{"formula": "CaPdP", "sg": "P63/mmc, #194", "xc": "DFT (LDA)", "density of states within about 0.2 eV of the Fermi level [states/eV per atom]": 0.619}
{"formula": "Mo2IrAg2Pt3", "sg": "Pmm2", "xc": "DFT-PBEsol", "density of states within about 0.2 eV of the Fermi level [states/eV per atom]": 0.926}
{"formula": "Ir3Ag4Cu", "sg": "P2/m, #10", "case": "same cell size and shape as Co3Ag4Cu", "xc": "MS1", "density of states within about 0.2 eV of the Fermi level [states/eV per atom]": 1.017}
{"formula": "Ta3Ru", "sg": "P4/mmm, #123", "case": "(001)-plane biaxial strain: +1.5%", "xc": "DFT-r2SCAN", "density of states within about 0.2 eV of the Fermi level [states/eV per atom]": 0.391, "mean Fermi velocity [10⁵ m/s]": 6.012, "energy relative to the unstrained cell [meV/atom]": 9.186, "mean in-plane stress, positive in tension [GPa]": 5.936}
{"formula": "SbGa3P2As2", "sg": "R3m", "xc": "DFT-PBEsol", "density of states within about 0.2 eV of the Fermi level [states/eV per atom]": 0.343}
{"formula": "CuHfO3", "sg": "R-3", "xc": "DFT-PBEsol", "density of states within about 0.2 eV of the Fermi level [states/eV per atom]": 0.595, "spin polarisation near the Fermi level [%]": -99.58, "largest spin moment on one atom [μB]": 0.615}
{"formula": "Y6CoBiSb", "sg": "P-6, #174", "case": "ε_biax = +3% in the (10-10) plane, all other strains zero", "xc": "DFT-r2SCAN", "remark": "doubtful: the average over energy may be far from the value at the Fermi level itself, and can even change the other way", "density of states within about 0.2 eV of the Fermi level [states/eV per atom]": 1.234}
{"formula": "ordered Mo0.125W0.875", "sg": "P4/mmm, #123", "xc": "LDA (VWN)", "density of states within about 0.2 eV of the Fermi level [states/eV per atom]": 0.534}